Simulation summary

GGA-PBEsol run on Cu7Ag [P-6m2], +1.5% biaxial strain in the (10-10) plane, other dimensions held finished: density of states within about 0.2 eV of the Fermi level = 0.350 states/eV per atom, energy relative to the unstrained cell = 4.977 meV/atom, mean in-plane stress, positive in tension = 4.600 GPa
WC run on Pd2AuSn [P4/mmm] finished: density of states within about 0.2 eV of the Fermi level = 0.671 states/eV per atom
GGA-PBEsol run on In6Ag2Ga [P-3m1, No. 164] finished: density of states within about 0.2 eV of the Fermi level = 0.389 states/eV per atom
r²SCAN run on LaCoAlGa [Cmc2_1, No. 36] finished: density of states within about 0.2 eV of the Fermi level = 0.537 states/eV per atom
rev-vdW-DF2 run on Mn6NiBi2 [P-62m, No. 189], -3% (10-10) biaxial strain finished: density of states within about 0.2 eV of the Fermi level = 0.585 states/eV per atom, largest spin moment on one atom = 3.606 μB
HSE run on neptunium diselenide [P4/nmm, No. 129] finished: density of states within about 0.2 eV of the Fermi level = 0.178 states/eV per atom, spin polarisation near the Fermi level = 25.95 %, largest spin moment on one atom = 3.699 μB
LDA (VWN) run on ScPd5Al4 [P4/mmm, No. 123] finished: density of states within about 0.2 eV of the Fermi level = 0.444 states/eV per atom
LDA+SOC run on VHg [Pm-3m, No. 221] (remark: not the ground state) finished: density of states within about 0.2 eV of the Fermi level = 1.389 states/eV per atom, largest spin moment on one atom = 0.821 μB, largest orbital moment on one atom, in size = 0.066 μB
r²SCAN run on Fe6GaGe [P-6m2] finished: density of states within about 0.2 eV of the Fermi level = 0.541 states/eV per atom, spin polarisation near the Fermi level = -27.81 %, largest spin moment on one atom = 2.622 μB
r²SCAN run on Ta2Cr3Ru [R-3m, No. 166] finished: density of states within about 0.2 eV of the Fermi level = 1.336 states/eV per atom
MVS run on Al4GaN4As [I-4m2, No. 119], [001] axis strained uniaxially by +3% finished: density of states within about 0.2 eV of the Fermi level = 0.098 states/eV per atom
DFT-LDA run on MnP-type ruthenium monophosphide, P = 8 GPa finished: density of states within about 0.2 eV of the Fermi level = 0.534 states/eV per atom